{"formula": "RbScO2", "sg": "Pna2_1", "case": "(100) facet", "xc": "r2SCAN", "remark": "perhaps lowered by a distortion", "surface energy [J/m²]": 0.8}
{"formula": "calcium metavanadate (CaV2O6)", "sg": "C2/m", "xc": "r2SCAN+rVV10", "crystallographic density Dx [g/cm3]": 3.27, "E_hull (compound itself excluded from the hull) [meV per atom]": 8, "energy of cohesion [eV/atom]": 6.08}
{"formula": "Al8Mo11ReN24", "sg": "Amm2", "xc": "PBEsol", "shear modulus [GPa]": 197, "tensile modulus [GPa]": 480}
{"formula": "MgIn2", "sg": "I4/mmm", "case": "(102) facet", "xc": "r2SCAN+rVV10", "vacuum work function [eV]": 3.8}
{"formula": "Na2LiBiO4", "sg": "P2/c", "xc": "r2SCAN+rVV10", "theoretical minimum direct energy gap [eV]": 1.86}
{"formula": "Cs4Zn3As2S2", "sg": "Cccm", "xc": "HSE06+D3", "atomic volume [Å^3/atom]": 28}
{"formula": "BaSc8As2Se8", "sg": "P2/m", "xc": "r2SCAN", "atomic volume [Å^3/atom]": 24}
{"formula": "Ru4Zn2Si3", "sg": "I4/mmm", "case": "(001) facet", "xc": "r2SCAN", "vacuum work function [eV]": 3.6}
{"formula": "Re2Al2GeSi", "sg": "P4mm", "xc": "r2SCAN", "crystallographic density Dx [g/cm3]": 10.50, "E_hull (compound itself excluded from the hull) [meV per atom]": 32, "energy of cohesion [eV/atom]": 5.45}
{"formula": "modified spinel magnesium orthosilicate", "xc": "HSE06", "theoretical minimum direct energy gap [eV]": 6.66, "crystallographic density Dx [g/cm3]": 3.47, "E_hull (compound itself excluded from the hull) [meV per atom]": 48, "experiment": "density = 3.47 g/cm³ (wadsleyite, up to 3 wt% possible); Mg2SiO4 (forsterite, Pnma): band gap = 8.8 eV"}
{"formula": "iron oxyfluoride (FeOF)", "sg": "Pnma", "xc": "a learned potential, on slabs that it relaxed and DFT didn't", "area-weighted surface energy of the Wulff shape (MLIP-relaxed slabs, no DFT relaxation) [J/m²]": 0.98, "fractional contribution of the dominant facet family to the Wulff surface area, using MLFF-relaxed rather than DFT-relaxed slabs [%]": 38, "flatness of the equilibrium crystal shape from slabs relaxed with a machine-learning potential rather than DFT": 1.65, "elongation of the Wulff construction from slabs optimized with a machine learning interatomic potential but not with DFT": 1.12, "ECS sphericity from MLFF-relaxed slabs without DFT relaxation": 0.88}
{"formula": "Nb2BC", "sg": "Cmcm", "case": "(010) facet", "xc": "RPBE", "CO adsorption energy (RPBE) [eV]": -2.81}
{"formula": "BaPbI", "sg": "R-3m", "xc": "vdW-DF3-opt2", "magnetic moment [μB/atom]": 0.0}
{"formula": "Cs6BSb3", "sg": "P2_1/m", "xc": "r2SCAN+rVV10", "magnetic moment [μB/atom]": 0.0}
{"formula": "Ag2MgSiS4", "sg": "I-42m", "xc": "r2SCAN", "magnetic moment [μB/atom]": 0.0}
{"formula": "SrPbIn2Ge8N14", "sg": "P1", "xc": "a fit to the RPA's screening (on r2SCAN's bands)", "screening wave vector [Å⁻¹]": 1.38}
{"formula": "Mg2CdF6", "sg": "P4_2/mnm", "case": "(110) facet", "xc": "r2SCAN", "r²SCAN adsorption energy of CO [eV]": -0.52}
{"formula": "beta-Ga2Se3", "sg": "Cc", "case": "(13-3) surface", "xc": "r2SCAN", "surface energy [J/m²]": 0.5}
{"formula": "IrSnSb", "sg": "F-43m", "xc": "r2SCAN", "shear modulus [GPa]": 15, "tensile modulus [GPa]": 45}
{"formula": "La5Co12Al54", "sg": "P6/mmm", "xc": "r2SCAN", "incompressibility [GPa]": 98}
{"formula": "NbNi2Cu", "sg": "I4/mmm", "case": "(100) facet, ISPIN = 1", "xc": "r2SCAN", "surface energy [J/m²]": 2.3}
{"formula": "CaHg2O2", "sg": "Cmc2_1", "xc": "r2SCAN", "formation energy per atom [eV/atom]": -1.5}
{"formula": "La3Si2", "sg": "P4/mbm", "case": "elements: metals", "xc": "r2SCAN", "remark": "another defect is cheaper", "lowest antisite pair formation energy [eV]": 2.50}
{"formula": "γ-Ca2SiO4", "sg": "Pnma", "xc": "HSE06", "theoretical band gap [eV]": 5.9}
{"formula": "HfZr4N4", "sg": "I4/m", "xc": "r2SCAN", "incompressibility [GPa]": 223}
{"formula": "CaNiO2", "sg": "R-3m", "case": "neutral Ni vacancy, Ni-rich", "xc": "r2SCAN+U", "formation energy [eV]": 4.6}
{"formula": "tungsten dinitride (WN2)", "sg": "P-6m2", "xc": "HSE06", "K_HSE06 [GPa]": 398, "elastic shear modulus μ at the HSE06 level [GPa]": 259, "Young's modulus E from the HSE06 hybrid functional [GPa]": 639}
{"formula": "Mg3NF3", "sg": "Pm-3m", "xc": "G0W0 with the Bethe-Salpeter equation (from r2SCAN)", "theoretical optical energy gap from BSE on top of G0W0 [eV]": 6.45, "lowest direct exciton energy (G0W0+BSE) [eV]": 6.45, "theoretical excitonic binding energy entering the optical bandgap [eV]": 0.67}
{"formula": "cubic sodium tungstate", "xc": "G₀W₀@r2SCAN", "lowest direct Eg^QP (G0W0 from r2SCAN) [eV]": 7.87, "difference between the direct and fundamental band gaps (G0W0 from r2SCAN) [eV]": 0.00}
{"formula": "KLiO", "sg": "P4/nmm", "case": "wavelength: 193, thickness: 1000, diameter: 30, bias: 2, gap: HSE06, bands: semilocal", "xc": "HSE06, without spin-orbit coupling", "theoretical bandgap of the photodiode absorber [eV]": 4.49}
{"formula": "Rb2Zn3Sn2S8", "sg": "C222", "xc": "derived from HSE06, and from the study of doping limits (r2SCAN, against HSE06's band edges)", "separation of the n-type and p-type Fermi-level pinning energies [eV]": 0.56}
{"formula": "TlSrPb3V3O12", "sg": "P-1", "xc": "r2SCAN", "shear modulus [GPa]": 19, "tensile modulus [GPa]": 47}